First-principles data

Mg₂ScPd₂(101̄1) surface (space group P3̄m1, no. 164), thickness t = 12.7 Å
functional: rev-vdW-DF2
near-Fermi-level density of states (DOS, window half-width ≈ 0.2 eV): 0.565 states/eV per atom

Nb₅Mo₄Fe (space group P4/mmm, no. 123)
functional: DFT (PBEsol)
near-Fermi-level density of states (DOS, window half-width ≈ 0.2 eV): 0.631 states/eV per atom
spin polarization near the Fermi level: 6.13 %
shear modulus (VRH average): 81.05 GPa
VRH Young's modulus: 217.3 GPa
elastic constant C11: 394.1 GPa
elastic constant C12: 142.7 GPa

Sc₂SbTe(112̄0) surface (space group R3̄m, no. 166), thickness t = 4.1 Å
functional: TASK
near-Fermi-level density of states (DOS, window half-width ≈ 0.2 eV): 0.737 states/eV per atom

YScIrZn(1 1 0) surface (space group F4̄3m, no. 216), thickness t = 7.1 Å
functional: optB88-vdW
near-Fermi-level density of states (DOS, window half-width ≈ 0.2 eV): 0.772 states/eV per atom

LaPdAg₂In₄ (space group R3̄m, no. 166)
functional: AM05
near-Fermi-level density of states (DOS, window half-width ≈ 0.2 eV): 0.433 states/eV per atom

Nb₂MoCo(1 1 0) surface (space group Fm3̄m, no. 225), thickness t = 4.4 Å
functional: DFT (r2SCAN)
near-Fermi-level density of states (DOS, window half-width ≈ 0.2 eV): 0.914 states/eV per atom
spin polarization near the Fermi level: 27.86 %
max. atomic spin moment ms: 1.319 μ_B

Y₂IrGe, (010) film, around 8 Å in thickness, indices relative to the ordered structure's axes
functional: MVS
near-Fermi-level density of states (DOS, window half-width ≈ 0.2 eV): 0.574 states/eV per atom

LiVTiSe₄ (space group Cm, no. 8)
functional: DFT (r2SCAN)
near-Fermi-level density of states (DOS, window half-width ≈ 0.2 eV): 0.262 states/eV per atom
spin polarization near the Fermi level: 77.20 %
max. atomic spin moment ms: 1.766 μ_B

Zr₂IrP (space group P2₁/m, no. 11)
functional: DFT (r2SCAN)
near-Fermi-level density of states (DOS, window half-width ≈ 0.2 eV): 0.634 states/eV per atom

Ti₂Nb, (001) film, ca. 13 Å thick, outermost titanium exchanged for zirconium
functional: DFT (r2SCAN)
near-Fermi-level density of states (DOS, window half-width ≈ 0.2 eV): 1.616 states/eV per atom

SbP (space group P1̄, no. 2), sheet, 2 monolayers
functional: DFT (r2SCAN)
near-Fermi-level density of states (DOS, window half-width ≈ 0.2 eV): 0.130 states/eV per atom

Sc₂ZnAl₂(1 0 0) surface (space group P4/mbm, no. 127), thickness t = 9.8 Å
functional: DFT (r2SCAN)
near-Fermi-level density of states (DOS, window half-width ≈ 0.2 eV): 0.814 states/eV per atom